Computed values

Q: What does derived from AMSET without the carriers' screening of phonons (r²SCAN's bands fitted to HSE06's, with spin-orbit coupling), and from the phonons' Boltzmann equation (r²SCAN+rVV10) give for Ba3TaAs3O [Pnma, #62]?
A: The figure of merit zT at 600 K and optimal hole doping, with κl scaled from its 300 K value is 0.123.

Q: What does derived from AMSET without the carriers' screening of phonons (r²SCAN's bands fitted to HSE06's, with spin-orbit coupling), and from the phonons' Boltzmann equation (r²SCAN+rVV10) give for Zn4SeS3 [Pmm2, #25] (temperature: 600, bands: hse06, carriers: holes, doping: 19)?
A: The figure of merit zT at 600 K and optimal hole doping, with κl scaled from its 300 K value is 0.041.

Q: What does derived from AMSET without the carriers' screening of phonons (r²SCAN's bands fitted to HSE06's, with spin-orbit coupling), and from the phonons' Boltzmann equation (r²SCAN) give for GeO [P212121]?
A: The figure of merit zT at 600 K and optimal hole doping, with κl scaled from its 300 K value is 0.174.

Q: What does derived from AMSET without the carriers' screening of phonons (r²SCAN's bands fitted to HSE06's, with spin-orbit coupling), and from the phonons' Boltzmann equation (r²SCAN+rVV10) give for Ag2BeSiTe4 [I-4, #82]?
A: The figure of merit zT at 600 K and optimal hole doping, with κl scaled from its 300 K value is 0.803.

Task: estimate the derived from AMSET without the carriers' screening of phonons (r²SCAN's bands fitted to HSE06's, with spin-orbit coupling), and from the phonons' Boltzmann equation (r²SCAN+rVV10) result for BiS2 [C2/m, #12].
Answer: figure of merit zT at 600 K and optimal hole doping, with κl scaled from its 300 K value 0.793

Task: estimate the derived from AMSET without the carriers' screening of phonons (r²SCAN's bands fitted to HSE06's, with spin-orbit coupling), and from the phonons' Boltzmann equation (r²SCAN) result for zinc-blende BePo.
Answer: figure of merit zT at 600 K and optimal hole doping, with κl scaled from its 300 K value 0.066

Q: What does derived from AMSET without the carriers' screening of phonons (r²SCAN's bands fitted to HSE06's, with spin-orbit coupling), and from the phonons' Boltzmann equation (r²SCAN) give for M'-YTaO4 [P2/c]?
A: The figure of merit zT at 600 K and optimal hole doping, with κl scaled from its 300 K value is 0.0422.

Task: estimate the derived from AMSET without the carriers' screening of phonons (r²SCAN's bands fitted to HSE06's, with spin-orbit coupling), and from the phonons' Boltzmann equation (r²SCAN+rVV10) result for Ag2GaBS4 [I-4, #82].
Answer: figure of merit zT at 600 K and optimal hole doping, with κl scaled from its 300 K value 0.92

Task: estimate the derived from AMSET without the carriers' screening of phonons (r²SCAN's bands fitted to HSE06's, with spin-orbit coupling), and from the phonons' Boltzmann equation (r²SCAN) result for BaSiP2 [I-42d, #122] (temperature: 600, bands: hse06, carriers: holes, doping: 19).
Answer: figure of merit zT at 600 K and optimal hole doping, with κl scaled from its 300 K value 0.189

Q: What does derived from AMSET without the carriers' screening of phonons (r²SCAN's bands fitted to HSE06's, with spin-orbit coupling), and from the phonons' Boltzmann equation (r²SCAN+rVV10) give for BaTeS3 [Pnma, #62]?
A: The figure of merit zT at 600 K and optimal hole doping, with κl scaled from its 300 K value is 0.413.

Q: What does derived from AMSET without the carriers' screening of phonons (r²SCAN's bands fitted to HSE06's, with spin-orbit coupling), and from the phonons' Boltzmann equation (r²SCAN+rVV10) give for Al2SbP [I-42d, #122]?
A: The figure of merit zT at 600 K and optimal hole doping, with κl scaled from its 300 K value is 0.113.

Task: estimate the derived from AMSET without the carriers' screening of phonons (r²SCAN's bands fitted to HSE06's, with spin-orbit coupling), and from the phonons' Boltzmann equation (r²SCAN+rVV10) result for MgBeSn2P4 [I-4, #82].
Answer: figure of merit zT at 600 K and optimal hole doping, with κl scaled from its 300 K value 0.188